Relaxed structures from a DFT study of these cases:
- an O vacancy with added H and OH near the interface of SiO2 on Si(001) (model 3)
- an O vacancy near the interface of SiO2 on Si(001) (model 3)

They can include metastable forms and reference structures, such as a clean host or a free molecule. Learned potentials proposed many of the starting structures, and made any amorphous part.

A periodic cell (H8O69Si133, charge +1, net moment 1 μB), relaxed in r2SCAN:
210
Lattice="10.8886 0 0 0 10.8886 0 0.5359 0.1607 30.0152" pbc="T T T"
O 2.814 8.2 0.15
O 8.328 2.708 0.246
Si 4.398 4.113 0.613
Si 1.657 7.108 0.585
Si 3.937 9.322 0.608
Si 1.283 1.288 0.693
Si 7.449 7.378 0.749
Si 9.136 9.101 0.724
Si 7.253 1.567 0.755
Si 9.441 3.783 0.82
Si 2.822 5.419 1.843
Si 5.581 8.214 1.935
Si 2.833 0.044 1.956
Si 5.675 2.776 2.046
Si 8.322 5.526 1.961
Si 0.089 8.216 1.961
Si 8.306 10.847 2.091
Si 0.06 2.629 2.166
Si 4.224 6.771 3.249
Si 4.231 1.391 3.314
Si 1.495 4.097 3.314
Si 1.461 9.576 3.326
Si 6.984 4.168 3.383
Si 9.717 6.796 3.364
Si 6.846 9.57 3.399
Si 9.639 1.277 3.498
Si 2.857 8.163 4.633
Si 2.863 2.745 4.69
Si 0.166 5.442 4.733
Si 5.564 5.479 4.719
Si 8.285 8.172 4.691
Si 5.537 0.049 4.759
Si 8.298 2.746 4.754
Si 0.152 10.853 4.811
Si 1.511 1.381 6.083
Si 6.923 1.398 6.099
Si 4.219 4.102 6.066
Si 9.688 4.083 6.091
Si 1.523 6.825 6.054
Si 6.936 6.827 6.077
Si 4.182 9.526 6.055
Si 9.64 9.501 6.101
Si 8.307 5.447 7.433
Si 2.867 5.469 7.44
Si 0.141 8.152 7.442
Si 5.565 8.193 7.438
Si 2.848 10.89 7.446
Si 8.294 10.904 7.448
Si 0.147 2.722 7.466
Si 5.572 2.755 7.457
Si 4.211 1.377 8.783
Si 9.66 1.361 8.822
Si 1.518 4.092 8.794
Si 6.952 4.099 8.811
Si 4.218 6.829 8.813
Si 9.676 6.79 8.794
Si 1.481 9.531 8.803
Si 6.923 9.554 8.801
Si 8.296 8.16 10.125
Si 2.881 2.741 10.167
Si 8.298 2.728 10.195
Si 11.041 5.43 10.161
Si 5.59 5.463 10.168
Si 2.849 8.193 10.188
Si 5.562 10.933 10.161
Si 11.022 10.883 10.187
Si 1.524 1.375 11.508
Si 4.257 4.091 11.537
Si 9.691 4.083 11.535
Si 1.508 6.78 11.525
Si 6.948 6.824 11.515
Si 9.633 9.498 11.502
Si 4.207 9.595 11.53
Si 6.89 1.396 11.555
Si 5.589 8.226 12.844
Si 8.225 10.842 12.833
Si 2.871 0.073 12.935
Si 11.068 2.71 12.882
Si 8.307 5.447 12.872
Si 2.921 5.453 12.898
Si 10.969 8.094 12.851
Si 5.576 2.777 12.997
Si 9.619 1.301 14.094
Si 1.478 9.468 14.1
Si 1.582 4.062 14.238
Si 4.311 6.859 14.223
Si 7.006 4.149 14.334
Si 9.619 6.763 14.286
Si 6.901 9.526 14.292
Si 4.211 1.435 14.404
Si 10.923 10.737 15.411
Si 11.055 5.366 15.543
Si 2.87 8.196 15.489
Si 8.398 2.667 15.554
Si 5.821 5.739 15.653
Si 8.29 8.18 15.665
Si 5.595 10.922 15.705
Si 3.05 3.007 15.795
O 1.085 0.904 16.099
H 11.014 8.117 16.265
Si 1.192 7.119 16.667
Si 10.123 3.646 16.808
Si 4.322 4.595 16.904
Si 4.016 9.636 16.898
Si 7.314 1.126 16.965
Si 9.466 9.711 16.954
Si 0.836 2.004 17.265
O 2.345 2.62 17.277
Si 6.941 7.109 17.28
O 8.388 10.87 17.422
O 3.196 5.607 17.572
H 3.088 10.543 17.631
O 5.148 3.885 18.107
H 9.736 4.063 18.166
O 6.885 1.928 18.321
O 1.079 7.22 18.308
H 3.407 6.034 18.415
Si 5.382 8.515 18.384
O 9.96 9.015 18.365
O 11.215 1.179 18.559
Si 6.411 3.343 18.938
O 7.624 4.426 18.969
O 9.571 6.44 19.025
Si 10.612 7.693 19.069
Si 8.003 6.005 19.176
O 5.992 9.785 19.248
O 4.718 7.49 19.514
Si 10.932 1.206 20.15
O 5.881 3.105 20.427
O 9.341 1.147 20.503
O 11.038 8.107 20.569
O 0.685 2.58 20.674
O 7.692 6.327 20.749
Si 5.66 10.381 20.728
O 4.684 0.777 20.764
O 0.718 10.756 20.784
O 3.279 2.958 21.007
Si 4.535 7.653 21.135
Si 4.734 2.324 21.252
O 1.59 4.944 21.398
O 7.051 10.848 21.373
O 3.008 7.25 21.471
O 4.907 9.182 21.53
Si 10.954 9.444 21.482
Si 8.6 0.252 21.647
Si 1.798 3.325 21.566
O 9.379 9.727 21.745
O 5.482 6.657 21.97
Si 6.98 6.1 22.192
Si 2.312 6.06 22.32
O 6.967 4.543 22.656
O 5.207 2.499 22.794
O 0.823 9.185 22.878
O 8.713 1.028 23.052
O 1.548 2.8 23.069
O 3.467 5.247 23.112
O 1.331 6.676 23.437
O 7.659 6.963 23.382
Si 6.19 3.491 23.626
H 1.995 3.218 23.812
Si 0.653 8.03 23.994
O 9.995 7.713 24.225
Si 8.078 1.219 24.515
O 7.188 2.571 24.502
O 5.32 4.363 24.679
Si 3.905 5.126 24.652
Si 8.562 7.205 24.702
O 7.188 10.796 24.911
O 2.729 4.215 25.308
O 4.029 6.58 25.332
O 1.304 8.514 25.377
O 9.312 1.423 25.541
O 8.704 5.8 25.516
O 7.96 8.358 25.679
O 5.441 8.827 25.716
H 2.773 10.545 25.782
Si 6.887 9.55 25.912
O 0.752 2.685 26.161
Si 4.544 7.664 26.421
Si 2.128 9.406 26.443
Si 10.152 2.232 26.649
Si 2.03 3.563 26.607
O 9.355 3.606 26.999
Si 8.965 5.184 26.988
O 3.263 8.412 27.077
O 3.121 2.611 27.323
O 5.295 4.15 27.42
O 6.936 10.178 27.416
O 5.406 6.833 27.529
O 1.638 4.774 27.595
O 1.12 9.973 27.582
O 5.38 1.445 27.734
O 10.184 6.03 27.68
O 7.609 5.36 27.845
O 10.355 1.196 27.891
Si 4.569 2.816 28.001
Si 6.023 5.445 28.093
Si 6.158 0.228 28.475
Si 0.578 5.533 28.54
Si 11.02 10.769 28.577
O 9.907 9.735 29.167
O 1.375 6.736 29.276
H 7.694 7.302 29.333
O 5.103 10.19 29.291
O 7.218 0.921 29.477
O 4.406 3.108 29.594
O 10.912 4.464 29.613
H 2.33 2.366 29.688
O 5.758 5.361 29.703
O 0.921 0.328 29.918

A periodic cell (H8O69Si133), relaxed in HSE06:
210
Lattice="10.8886 0 0 0 10.8886 0 0.5359 0.1607 30.0152" pbc="T T T"
O 2.82 8.184 0.179
O 8.318 2.705 0.277
Si 4.404 4.114 0.645
Si 1.665 7.094 0.627
Si 1.29 1.277 0.731
Si 3.937 9.307 0.65
Si 7.249 1.56 0.793
Si 7.463 7.377 0.8
Si 9.15 9.1 0.767
Si 9.431 3.773 0.859
Si 2.831 5.413 1.87
Si 2.827 0.023 1.987
Si 8.326 5.515 1.994
Si 0.096 8.201 1.986
Si 5.584 8.207 1.964
Si 5.673 2.768 2.067
Si 8.303 10.843 2.113
Si 0.052 2.615 2.188
Si 4.227 1.381 3.338
Si 1.497 4.084 3.333
Si 4.229 6.761 3.281
Si 6.982 4.159 3.412
Si 9.72 6.786 3.392
Si 1.459 9.56 3.362
Si 6.847 9.563 3.424
Si 9.637 1.264 3.53
Si 2.858 8.151 4.646
Si 2.861 2.734 4.701
Si 0.169 5.43 4.744
Si 5.564 5.465 4.735
Si 8.285 8.163 4.699
Si 5.535 0.04 4.772
Si 8.296 2.735 4.764
Si 0.15 10.843 4.826
Si 1.509 1.373 6.098
Si 6.92 1.391 6.112
Si 4.214 4.091 6.081
Si 9.686 4.072 6.101
Si 1.523 6.814 6.067
Si 6.936 6.819 6.089
Si 4.18 9.516 6.068
Si 9.636 9.49 6.114
Si 8.305 5.438 7.429
Si 2.864 5.459 7.439
Si 0.136 8.142 7.438
Si 5.564 8.184 7.436
Si 2.845 10.881 7.444
Si 8.291 10.895 7.445
Si 0.143 2.713 7.465
Si 5.568 2.744 7.456
Si 4.209 1.367 8.783
Si 9.655 1.353 8.821
Si 1.512 4.085 8.794
Si 6.949 4.09 8.808
Si 4.214 6.821 8.812
Si 9.673 6.781 8.792
Si 1.476 9.522 8.799
Si 6.92 9.547 8.8
Si 2.876 2.732 10.149
Si 11.036 5.423 10.147
Si 5.586 5.453 10.149
Si 8.292 8.152 10.109
Si 5.559 10.925 10.148
Si 8.293 2.719 10.181
Si 2.843 8.185 10.172
Si 11.017 10.874 10.17
Si 1.518 1.367 11.49
Si 6.886 1.387 11.544
Si 4.251 4.082 11.519
Si 9.684 4.076 11.518
Si 1.502 6.774 11.513
Si 6.94 6.817 11.496
Si 9.629 9.489 11.487
Si 4.2 9.589 11.514
Si 11.062 2.703 12.848
Si 8.298 5.441 12.84
Si 10.964 8.091 12.83
Si 5.58 8.217 12.813
Si 8.222 10.83 12.81
Si 2.917 5.445 12.869
Si 2.864 10.953 12.908
Si 5.566 2.768 12.971
Si 9.621 1.293 14.065
Si 1.472 9.465 14.082
Si 1.576 4.054 14.203
Si 4.305 6.852 14.196
Si 6.996 4.144 14.3
Si 9.606 6.756 14.254
Si 6.89 9.513 14.262
Si 4.2 1.424 14.378
Si 10.911 10.729 15.383
Si 8.387 2.659 15.504
Si 11.045 5.36 15.49
Si 2.867 8.189 15.459
Si 5.812 5.73 15.622
Si 8.266 8.159 15.633
Si 5.588 10.911 15.668
Si 3.032 2.995 15.759
O 1.061 0.869 16.125
H 10.995 8.115 16.201
Si 1.172 7.115 16.613
Si 10.107 3.646 16.75
Si 7.305 1.123 16.915
Si 4.31 4.58 16.861
Si 4.018 9.624 16.872
Si 9.44 9.698 16.901
Si 0.815 2.013 17.241
O 2.324 2.62 17.24
Si 6.924 7.095 17.261
O 8.374 10.864 17.374
O 3.189 5.593 17.535
H 3.096 10.532 17.606
O 5.142 3.883 18.069
H 9.706 4.079 18.098
O 6.878 1.93 18.27
O 1.047 7.209 18.253
O 9.937 9.002 18.312
H 3.406 6.02 18.37
Si 5.373 8.506 18.368
O 11.191 1.248 18.57
Si 6.398 3.334 18.898
O 7.608 4.417 18.957
O 9.551 6.439 19.013
Si 10.592 7.69 19.019
Si 7.988 5.994 19.16
O 5.98 9.771 19.24
O 4.714 7.49 19.508
Si 10.913 1.23 20.155
O 5.857 3.085 20.383
O 9.327 1.165 20.522
O 11.036 8.12 20.51
O 0.666 2.582 20.724
O 7.69 6.303 20.74
Si 5.65 10.372 20.712
O 4.671 0.764 20.75
O 0.697 10.765 20.755
O 3.265 2.942 21.01
Si 4.54 7.65 21.126
Si 4.724 2.312 21.227
O 1.595 4.935 21.431
Si 10.937 9.444 21.432
O 7.039 10.845 21.357
O 3.02 7.235 21.471
O 4.899 9.179 21.522
Si 8.586 0.24 21.639
Si 1.799 3.318 21.592
O 9.362 9.714 21.691
O 5.499 6.674 21.969
Si 6.988 6.096 22.187
Si 2.316 6.063 22.335
O 6.945 4.542 22.654
O 5.209 2.488 22.763
O 0.796 9.186 22.831
O 8.705 0.967 23.066
O 1.573 2.792 23.097
O 3.463 5.261 23.14
O 1.326 6.699 23.429
O 7.69 6.939 23.379
Si 6.177 3.475 23.61
H 1.997 3.229 23.84
Si 0.65 8.058 23.975
O 10 7.739 24.243
Si 8.073 1.205 24.521
O 7.185 2.554 24.467
O 5.298 4.317 24.675
Si 3.903 5.112 24.674
Si 8.571 7.21 24.709
O 7.177 10.799 24.949
O 2.714 4.22 25.329
O 1.327 8.573 25.327
O 4.058 6.559 25.353
O 9.31 1.442 25.532
O 8.732 5.817 25.534
O 7.946 8.361 25.67
O 5.435 8.818 25.753
H 2.804 10.564 25.84
Si 6.878 9.549 25.944
O 0.755 2.678 26.187
Si 4.54 7.649 26.448
Si 2.128 9.414 26.45
Si 2.028 3.56 26.635
Si 10.149 2.228 26.658
O 9.356 3.607 26.997
Si 8.976 5.187 27.005
O 3.24 8.386 27.07
O 3.133 2.62 27.336
O 5.316 4.138 27.439
O 6.922 10.173 27.444
O 1.627 4.761 27.624
O 5.393 6.819 27.557
O 1.095 9.957 27.572
O 10.193 6.018 27.707
O 5.37 1.436 27.773
O 7.61 5.37 27.84
O 10.338 1.172 27.878
Si 4.575 2.816 28.03
Si 6.029 5.436 28.119
Si 6.152 0.22 28.518
Si 0.577 5.518 28.583
Si 11.018 10.762 28.588
O 9.922 9.734 29.205
O 1.383 6.709 29.318
O 5.105 10.181 29.331
H 7.716 7.293 29.384
O 7.213 0.918 29.507
O 4.403 3.125 29.611
O 10.897 4.451 29.641
O 5.775 5.347 29.722
H 2.376 2.37 29.762
O 0.949 0.349 29.891
